First-principles data

formula & case & theory & remark & QCC C_Q for In-115 [MHz] \\
\hline
amorphous InGaZnO4 (cooled at 270 K/ps) & In atom (bonded to 6 O; 2.89 Å from the defect) at interstitial H (charge +1; as a hydroxyl; nearest metals Ga at 2.5 Å, Ga at 2.6 Å, Ga at 2.7 Å, In at 2.8 Å and Zn at 2.8 Å) & HSE06 on r²SCAN geometries & such values missed their lab check, which had only other elements; a learned potential made the glass & -289 \\